{"compound": "CeMnNi₄", "space_group": "F4̄3m", "method": "LDA+U+SOC", "density of states within about 0.4 eV of the Fermi energy [states/eV per atom]": 1.154, "largest atomic spin magnetic moment [Bohr magnetons]": 3.609, "largest magnitude of the atomic orbital moment μL [Bohr magnetons]": 0.053}
{"compound": "CaWO₄ (calcium tungsten oxide)", "space_group": "I4₁/amd", "system": "N_O, substituted fraction x = 1/24", "method": "HSE06 hybrid DFT", "remark": "doubtful: differences from other cells or methods may come from unequal k-meshes, smearings or other settings", "largest atomic spin magnetic moment [Bohr magnetons]": 0.627}
{"compound": "CaNiO₃", "space_group": "R3̄c", "system": "(112̄0) face, 5.3 Å slab", "method": "HSE06 hybrid DFT", "remark": "doubtful: it includes the strain energy of another functional's geometry", "surface energy [J/m2]": 0.86}
{"compound": "CoNi5", "space_group": "P4/mmm", "system": "(101) surface, 7.1 Å film", "method": "HSE06 hybrid DFT", "remark": "doubtful: the cells may be in different spin or electronic states, so their differences needn't come from the stated change", "density of states within about 0.2 eV of the Fermi energy [states/eV per atom]": 0.260, "spin polarisation near the Fermi level [%]": -13.81, "largest atomic spin magnetic moment [Bohr magnetons]": 2.162}
{"compound": "SrIrO₄", "space_group": "C2/c", "method": "MACE-MPA-0 (machine-learned potential)", "lowest zone-center optical phonon frequency (negative if imaginary) [cm-1]": 42.75}
{"compound": "AgPd23Cu8B4", "space_group": "P4mm", "method": "mBEEF", "density of states within about 0.4 eV of the Fermi energy [states/eV per atom]": 0.514}
{"compound": "Bi₂Sb₂S₃Se₃", "system": "2D slab", "method": "BEEF-vdW", "remark": "doubtful", "electron affinity χ [eV]": 4.72}
{"compound": "Ti₂NiAl", "space_group": "I4/mmm", "system": "(100) face, 8.2 Å slab", "method": "DFT-LDA", "density of states within about 0.2 eV of the Fermi energy [states/eV per atom]": 1.034}